According to r²SCAN+rVV10, a 180° domain wall on the (010) plane of Pca2_1 Hf0.250Zr0.750O2 (Pbca-type wall with reversal of the tetragonal pattern, polar layer facing polar layer, one random supercell of 168 sites) (remark: not checked against measurements) has a domain wall energy per unit area of -29 mJ/m² and a mean barrier for the wall to move one step, held flat (with oxygen crossing the cation plane) of 220 mJ/m².

According to LAK on r²SCAN geometries, an In atom (bonded to 6 O; 3.68 Å from the defect) at an O vacancy holding two H (charge 0; as two H on metals; the missing O was bonded to 3 In and 1 Ga; nearest metals Ga at 1.9 Å, In at 2.3 Å, In at 2.4 Å, In at 2.8 Å and In at 3.6 Å) in InGaZnO4 (amorphous, low density, 5.53 g/cm³) (remark: such values missed their lab check, which had only other elements; a learned potential made the glass; includes a lasting rearrangement of the glass) has a ¹¹⁵In C_Q of -202 MHz.

According to DFT-r2SCAN, polar orthorhombic (Pca21) Hf0.5Zr0.5O2 with La on 12.5% of the cation sites and compensating vacancies on 3.12% of the O sites (at zero stress, single quasirandom Hf14Zr14La4O62 supercell without domain walls, tensor axes: 1 long axis, 3 along P (P = 0 in fluorite)) (remark: not checked against measurements; functionals disagree widely) has a d33 of 2.8 pm/V and a film piezoelectric modulus d33,f under substrate clamping, along c of -0.56 pm/V.

At the HSE06 on r²SCAN geometries level, an O atom (bonded to 2 In and 2 Zn; 3.88 Å from the defect) at interstitial H (charge -1; as a hydroxyl; nearest metals Ga at 2.3 Å, In at 2.5 Å, Ga at 2.6 Å, In at 2.8 Å and Ga at 2.9 Å) in amorphous mixed oxide of indium, gallium and zinc in the atomic proportions 1:2:1 (remark: such values missed their lab check; a learned potential made the glass; it may ionize in a larger cell; metals trap two of the electrons, and in HSE06 such forms are almost never as stable as charge +1; includes a lasting rearrangement of the glass) shows a ¹⁷O quadrupole coupling C_Q (eQV_zz/h) of 2.07 MHz.